First-principles data

Within r2SCAN, Ba3Sb2P [P-62m] is found to have a powder d of 12.2 pm/V, a largest d with pump and harmonic polarised alike of 17.7 pm/V and a Miller ratio of 0.032 pm/V.
Pb4Zr2Ta2O13 [P1] was studied in r2SCAN, where its powder d equals 3.92 pm/V, its largest d with pump and harmonic polarised alike equals 5.93 pm/V and its Miller ratio equals 0.044 pm/V.
Within r2SCAN, Ca2LaSbO6 [Pc] is found to have a powder d of 1.66 pm/V, a largest d with pump and harmonic polarised alike of 2.31 pm/V and a Miller ratio of 0.075 pm/V.
CaLa4Si3O13 [P6_3] was studied in r2SCAN, where its powder d equals 0.52 pm/V, its largest d with pump and harmonic polarised alike equals 0.92 pm/V and its Miller ratio equals 0.032 pm/V.
Within r2SCAN, Na4SnS4 [P-42_1c] is found to have a powder d of 4.21 pm/V, a largest d with pump and harmonic polarised alike of 5.75 pm/V and a Miller ratio of 0.190 pm/V.
ZnGaON [Pca2_1] was studied in r2SCAN, where its powder d equals 1.57 pm/V, its largest d with pump and harmonic polarised alike equals 3.73 pm/V and its Miller ratio equals 0.028 pm/V.
Na2PtF6 [P321] was studied in r2SCAN, where its powder d equals 0.00 pm/V, its largest d with pump and harmonic polarised alike equals 0.01 pm/V and its Miller ratio equals 0.002 pm/V.
Within r2SCAN, LaWBO6 [P2_1] is found to have a powder d of 1.07 pm/V, a largest d with pump and harmonic polarised alike of 1.72 pm/V and a Miller ratio of 0.050 pm/V.
Within r2SCAN, LaYV2O8 [I-4m2] is found to have a powder d of 0.49 pm/V, a largest d with pump and harmonic polarised alike of 0.67 pm/V and a Miller ratio of 0.019 pm/V.
YBO2Se [Cmc21] was studied in r2SCAN, where its powder d equals 0.87 pm/V, its largest d with pump and harmonic polarised alike equals 1.03 pm/V and its Miller ratio equals 0.034 pm/V.
Within r2SCAN, PS3F [Pc] is found to have a powder d of 15.9 pm/V, a largest d with pump and harmonic polarised alike of 37.9 pm/V and a Miller ratio of 0.633 pm/V.
Within r2SCAN, CaGa2Sb2O7 [R32] is found to have a powder d of 2.25 pm/V, a largest d with pump and harmonic polarised alike of 3.26 pm/V and a Miller ratio of 0.130 pm/V.
SrSiTeO6 [P312] was studied in r2SCAN, where its powder d equals 2.04 pm/V, its largest d with pump and harmonic polarised alike equals 2.95 pm/V and its Miller ratio equals 0.209 pm/V.
RhSbO4 [I4_1md] was studied in r2SCAN, where its powder d equals 47.5 pm/V, its largest d with pump and harmonic polarised alike equals 62.7 pm/V and its Miller ratio equals 0.255 pm/V.
BaSrTi2N4 [P4mm] was studied in r2SCAN, where its powder d equals 14.0 pm/V, its largest d with pump and harmonic polarised alike equals 25.6 pm/V and its Miller ratio equals 0.052 pm/V.
SrTiSi3O9 [P-6c2] was studied in r2SCAN, where its powder d equals 0.56 pm/V, its largest d with pump and harmonic polarised alike equals 0.81 pm/V and its Miller ratio equals 0.061 pm/V.
InGa3N4 [P3m1] was studied in r2SCAN, where its powder d equals 8.88 pm/V, its largest d with pump and harmonic polarised alike equals 13.4 pm/V and its Miller ratio equals 0.066 pm/V.
Within r2SCAN, BaSrZnAs2 [Cmc2_1] is found to have a powder d of 12.2 pm/V, a largest d with pump and harmonic polarised alike of 21.4 pm/V and a Miller ratio of 0.020 pm/V.
Within r2SCAN, TeSe4 [Cc] is found to have a powder d of 344 pm/V, a largest d with pump and harmonic polarised alike of 765 pm/V and a Miller ratio of 0.359 pm/V.
Within r2SCAN, Sr2GeSe2S2 [Ama2] is found to have a powder d of 13.8 pm/V, a largest d with pump and harmonic polarised alike of 19.6 pm/V and a Miller ratio of 0.191 pm/V.
Within r2SCAN, Mg2(AsO4)F [Cc] is found to have a powder d of 0.18 pm/V, a largest d with pump and harmonic polarised alike of 0.33 pm/V and a Miller ratio of 0.041 pm/V.
LiInRh4O8 [F-43m] was studied in r2SCAN, where its powder d equals 14.4 pm/V, its largest d with pump and harmonic polarised alike equals 19.6 pm/V, its refractive index equals 2.694 and its Miller ratio equals 0.059 pm/V.
Within r2SCAN, AgBS2 [P2_1] is found to have a powder d of 30.8 pm/V, a largest d with pump and harmonic polarised alike of 52.7 pm/V and a Miller ratio of 0.238 pm/V.
MgGa2Te2Se2 [C2] was studied in r2SCAN, where its powder d equals 37.5 pm/V, its largest d with pump and harmonic polarised alike equals 55.7 pm/V and its Miller ratio equals 0.186 pm/V.